TiAlN2 (#141), one O atom captured by the Ti monovacancy, O next to 1 N and 1 Al, one Al atom moved from its own site to a site of Ti, host N displaced off the lattice sites, including the vacancy's formation, O taken from O2 gas, removed Ti referred to the pure element | r2SCAN meta-GGA (remark: not checked against measurements; a site further from the vacancy may bind it more) | heat of solution without zero-point correction 2.79 eV | E_sol (with ZPE) 2.84 eV
the reaction Sc(Cp)* → Sc* + (Cp)* on Sc/Si-terminated ScSi(010) (axes c < a < b) | optB88-vdW//rev-vdW-DF2 (remark: this method puts whole depositions too far uphill; the program warned about an electronic state) | reaction energy relative to isolated adsorbed species, without coadsorbate interactions 0.78 eV
ScAl (#221), ideal stoichiometry | r2SCAN + transition-state theory with r2SCAN vibrations (remark: this method missed its lab check on diffusion in compounds; a lower path may exist) | diffusion activation energy Q of Al for net transport, not tracer diffusion, at 300 °C 2.97 eV | log₁₀ of the Al diffusivity for net mass transport (not the tracer diffusivity) in cm²/s at 100 °C -39.6 | log₁₀ of the Al diffusivity for net mass transport (not the tracer diffusivity) in cm²/s at 300 °C -25.7 | log₁₀ of the Al diffusivity for net mass transport (not the tracer diffusivity) in cm²/s at 400 °C -21.8 | frequency factor D_0 for net Al transport (not the tracer value) 3 cm²/s | activation volume describing the pressure dependence of the net-transport, non-tracer diffusivity of Al 1.16 atomic volumes
gaseous CF3CH2I⁻, doublet, anion of: 1,1,1-trifluoro-2-iodoethane | ωB97X-D3(BJ) | maximum Hirshfeld spin population on a single F atom 0.04 | spin population (Hirshfeld) on the C atom with no C–H bond 0.06 | Hirshfeld group spin population ρ_spin(CH2) 0.59 | Hirshfeld N_α − N_β for the I atom 0.29
β-Ga2O3 (C2/m) with Ge on 2.5% of the Ga sites (9.5×10²⁰ cm⁻³), periodic array of neutral dopants, site beside 4 O, at the undoped r2SCAN lattice, site symmetry m | r2SCAN meta-GGA (remark: not checked against measurements; another form is close in energy, and other methods may prefer it) | (E_F − E_CBM)_SOC − (E_F − E_CBM)_noSOC for the rigid-band pristine host with the same number of electrons 0.000 eV
amorphous HfO2 on amorphous InGaZnO4, O vacancy with added H (charge +3; 0.2 Å into the amorphous InGaZnO4 from the interface; nearest its centre are H at 0.0 Å, O at 1.0 Å and O at 1.7 Å) in a stack | PBEsol on HSE06 geometries (remark: atoms' shifts narrowly missed their lab check; one small model of the interface; includes a wider rearrangement of the stack; atoms move off their sites; the passivant doesn't stay bonded at the defect) | defect-induced initial-state ΔE_B(O 1s) for one atom at a distance of 1.0 Å from the defect center 0.28 eV | defect-induced initial-state ΔE_B(O 1s) for one atom at a distance of 1.7 Å from the defect center -0.38 eV | defect-induced initial-state ΔE_B(Zn 2p) for one atom at a distance of 2.3 Å from the defect center 0.23 eV | defect-induced initial-state ΔE_B(Hf 4f) for one atom at a distance of 2.5 Å from the defect center 0.15 eV | defect-induced initial-state O 1s binding-energy shift for one atom 2.5 Å from the defect center (3rd highest value among 3 site types at that distance) -0.14 eV | initial-state contribution to the defect-induced O 1s binding-energy shift ΔE_B of an individual atom 2.5 Å from the defect center (algebraically 2nd highest of 3 distinct shifts at that distance) 0.12 eV
ZrCp(NMe2)3 adsorbed on bare Si(100), with buckled dimers (p(2×2)), coverage 0.85 per nm², intact | rev-vdW-DF2//r2SCAN+rVV10 (remark: the same calculation in r2SCAN+rVV10 missed its lab check; partly dissociated, with a bond stretched by over 18%) | adsorption energy (negative if bound) -3.19 eV
Ru5 cluster on Ru(0001), lowest-energy structure lying parallel to the surface | r2SCAN+rVV10 | smallest Ru-Ru separation within the cluster 2.52 angstrom | d_min to surface Ru 2.47 angstrom | overall charge state of the cluster from Bader charge analysis -0.11 e | sum of the Hirshfeld spin moments of the cluster atoms 3.3 Bohr magnetons | adhesion energy relative to the free cluster frozen in its supported geometry (positive = bound) 16.45 eV
otherwise clean Si(001)-2×1, with one C atom just under the site, reaction Cl* + H* → HCl(g) (recombinative desorption) at neighbouring atoms of two dimers in one row (Si-Cl and Si-H), 2.36 nm² cell | r2SCAN+rVV10 (remark: a bare dimer is flat rather than buckled in some state; a state with two lone dangling bonds may have a lower, spin-polarized form) | zero-point vibrational contribution to the energy of reaction to the separated products -0.09 eV
clean platinum (111) surface, reaction pyridine → C5H4N* + H* (by C-H scission), 1.07 nm² supercell, gas pressure 10 Pa | transition-state theory on rev-vdW-DF2//r2SCAN+rVV10 (remark: this method missed its lab check on sticking probabilities; its electronic state is in doubt) | E_a(from adsorbed state, 250 °C) in the Arrhenius rate law 0.76 eV | log10 of the forward rate constant from the adsorbed state (s⁻¹) at 250 °C 7.1 | log10 of the back-reaction rate constant in s⁻¹ at 250 °C 4.6 | log10 of the probability of reaction per gas-surface collision at 250 °C 0.0
amorphous Si3N4 film surface with NH2 and NH site densities of 4.3 and 4.3 nm⁻², respectively, reaction N-H* + MoCl5 → N-MoCl4* + HCl at a full inhibitor layer of hexafluoroacetylacetone (enol) (bound by Hhfac + NH2* → C5HO2F6* + NH3; 1.7 per nm²), less one molecule per cell,, 1.16 nm² supercell | r2SCAN+rVV10 (remark: one patch of a glass that a learned potential made; the slab has a lower form) | Bader partial charge on the reacting N atom in the transition-state structure -1.55 e | Bader partial charge on the reacting H atom in the transition-state structure 0.41 e | Bader partial charge on the reacting Mo atom in the transition-state structure 2.08 e | Bader partial charge on the reacting Cl atom in the transition-state structure -0.51 e
bare Mo(110), MoO2Br2 adsorbed on a full inhibitor layer of (dimethylamino)trimethylsilane (bound by SiMe3(NMe2) → SiC5H14N* + ½ H2; 2.0 per nm²), 1.54 nm² cell | r2SCAN+rVV10 (remark: the inhibitors move aside, over an unknown barrier) | shortest oxygen–molybdenum distance, from the molecule to the surface 2.02 angstrom | shortest Mo–Mo distance between the molecule and the surface 2.36 angstrom | vertical position of the precursor's Mo atom relative to the topmost non-hydrogen atom of the unperturbed layer, positive above -2.8 angstrom | total Bader charge of the adsorbed molecule -2.35 e
gas-phase dissociation Zr(NH2)3(NMe2)⁻ → Zr(NH2)2(NMe2) + NH2⁻ | ωB97M-V//ωB97X-D3(BJ) (remark: not checked against measurements; more diffuse functions might bind the anion more; the ion is at best metastable) | E_diss at 0 K 3.00 eV
third intermediate in the aqueous cleavage of the Si-N bond of Si(NH2)(OH)2-NH2 (a cluster model of silicon nitride) by water (helped by H3PO4), 3 further explicit waters, etchant at 1 mol/L, associative path; at this point: adduct | ωB97M-V/SMD//B3LYP-D4 | Si–N(leaving group) Wiberg bond index 0.46 | IAO partial charge of the central Si 1.85 e | leaving-nitrogen IAO charge -0.78 e
Rh(CH2CHCH2)3/purge/SiHCl3/purge/H2/purge sequence for thermal RhSi ALD on MnP-structured RhSi(011) with Si termination (cell axes b < a < c), doses: 10 Pa for 2 s then 100 Pa for 10 s then 100 Pa for 10 s, with 5 s purges | a mean-field microkinetic model on rev-vdW-DF2 (worse than guessing on published processes) (remark: this model missed its lab check; growth from the precursor alone may be false; the precursor already loosens a ligand as it lands; the model has no sink for the precursor's carbon, so any that stays limits growth; unlimited, CVD-like growth from an endless supply of gas, off the film's composition, with solid C favoured) | net areal density of Rh atoms added per cycle at 400 °C 28 atoms/nm² | net areal density of Si atoms added per cycle at 400 °C 3.0 atoms/nm²
amorphous 3:1:1 indium-gallium-zinc oxide, O atom (bonded to 3 In; to 4 In without the defect; 2.84 Å from the defect) at an O vacancy holding one H (charge +1; as H on metal; the missing O was bonded to 1 In and 3 Zn; nearest metals Zn at 2.0 Å, Zn at 2.1 Å, Zn at 2.4 Å, In at 2.5 Å and In at 3.0 Å) | HSE06 on r2SCAN geometries (remark: such values missed their lab check; a learned potential made the glass) | ¹⁷O QCC (C_Q) 4.89 MHz
the gas-phase reaction PbCl3 → PbCl2 + Cl | ωB97M(2)//PBE0-D3(BJ) | bond-breaking enthalpy at 298 K 97.7 kJ/mol
reaction CH* → C* + H* on Si-terminated HfSi(210) (axes b < c < a) | harmonic transition-state theory on r2SCAN+rVV10//rev-vdW-DF2 (remark: the same calculation in rev-vdW-DF2 missed its lab check on barriers; the surface itself rearranges) | log₁₀(k_−1/s⁻¹), reverse step, per site with θ = 1 for each reacting adsorbate, T = 300 °C 7.5
aniline adsorbed on bare rutile TiO2(110), molecular adsorbate, areal density 0.87 nm⁻² | r2SCAN+rVV10 (remark: depends on the slab's thickness) | adsorption energy (negative if bound) -1.77 eV
InGaZnO4 (P2/m), Tc on Ga's site, with its cations ordered, net spin 2 μB at charge +2 and 3 μB at charge +1 | DD-r2SCAN (remark: such values missed their lab check) | full width at half maximum of the emission band at 0 K for hole capture at charge +1 0.54 eV
neutral Na atom interacting with a neutral Pt atom in vacuum, pair energy minus the sum of the isolated-atom energies, lowest state found | scalar-relativistic PBE0 (remark: not checked against measurements) | interaction energy at a separation of 0.25 Å 8168.2 eV | interaction energy at a separation of 0.3 Å 5216.9 eV | interaction energy at a separation of 0.35 Å 3500.2 eV | interaction energy at a separation of 0.4 Å 2444.0 eV | interaction energy at a separation of 0.45 Å 1749.8 eV | interaction energy at a separation of 0.5 Å 1271.7 eV
neutral Sc atom interacting with a neutral Xe atom in vacuum, putative electronic ground state | scalar-relativistic r2SCAN | energy of the second-lowest electron configuration found relative to the lowest at r = 2.2 Å 0.01 eV | energy of the second-lowest electron configuration found relative to the lowest at r = 2.4 Å 0.05 eV | energy of the second-lowest electron configuration found relative to the lowest at r = 2.6 Å 0.07 eV | energy of the second-lowest electron configuration found relative to the lowest at r = 2.8 Å 0.08 eV | energy of the second-lowest electron configuration found relative to the lowest at r = 3 Å 0.09 eV | energy of the second-lowest electron configuration found relative to the lowest at r = 3.25 Å 0.09 eV
vapor-phase conversion of MoO2F2 and BH3 into MoH(O)2F and BH2F by exchange of ligands | r2SCAN-D4//ωB97X-D3(BJ) (remark: not checked against measurements) | enthalpy change from reactants to products at 298 K -11.4 kJ/mol
SrTiO3 in its perovskite form, (111) film clamped to the lattice of SrRuO3, space group R3c, pseudocubic axes a ≤ b ≤ c, single domain at 0 K and fixed strain | DFT (PBEsol) (remark: the same calculation in r2SCAN+rVV10 missed its lab check; functionals disagree on whether it's polar; seems to include a switch that may be irreversible; the cell is polar, so this may be a frozen ferroelectric's response; r2SCAN+rVV10 missed a lab check of how strain shifts anatase's soft mode; omits the quantum motion that keeps real SrTiO3 non-polar) | out-of-plane induced polarization at 1 MV/cm (softer sense) 52.06 μC cm⁻² | volumetric energy storage density (ESD) at 1 MV/cm across the film thickness in the softer bias polarity 3.99 J/cm³